* GaAlInBP4 (Pm): LDA mixing enthalpy with respect to Amm2 GaAl2BP4 and Amm2 GaIn2BP4 11.86 meV atom⁻¹